Computed values

Task: estimate the DFT (PBEsol) result for the (010) surface of TiNbCN [C2/m] (4.6 Å film).
Answer: work function 3.86 eV

Task: estimate the DFT (PBEsol) result for the (110) surface of TiCuAl2 [P4/mmm] (8.1 Å film).
Answer: work function 4.24 eV

Experimentally, Sr (fcc, Fm-3m) has a work function of 2.59 eV.
Q: What does DFT (PBEsol) give for body-centered cubic Sr(110) (9.9 Å film)?
A: The work function is 2.53 eV.

When HfB2 (P6/mmm) is measured, the work function is 3.85 eV.
Q: What does DFT (r2SCAN) give for AlB2-type HfB2(11-20) [P6/mmm] (7.8 Å film)?
A: The work function is 4.30 eV.

Q: What does DFT (PBE) give for the (10-10) surface of Ni6AuCu2Sn3 [P-3m1] (3.6 Å film)?
A: The work function is 4.38 eV.

Q: What does DFT (PBE) give for a (111) film of ScIn3 (about 13 Å thick, with Al for the outermost In)?
A: The work function is 4.14 eV.

Task: estimate the DFT (PBEsol) result for Sn2CuAu(10-10) [P-3m1] (7.5 Å film).
Answer: work function 4.18 eV

Q: What does RPBE give for Ru2NbTi(110) [P4/mmm] (6.5 Å film)?
A: The work function is 4.05 eV.

Task: estimate the DFT (PBEsol) result for Ru3Cu(111) [Pm-3m] (4.3 Å film).
Answer: work function 5.25 eV

Task: estimate the PBE+D3 result for 1H-AlCaSi(11-20) [P-6m2] (10.5 Å film).
Answer: work function 4.31 eV

Task: estimate the DFT (PBE) result for a (001) surface slab of Nb (about 12 Å thick).
Answer: work function 3.56 eV

Experimentally, Th (Fm-3m) has a work function of 3.36 eV.
Q: What does DFT (PBEsol) give for Th(110) [Fm-3m] (8.8 Å film)?
A: The work function is 3.01 eV.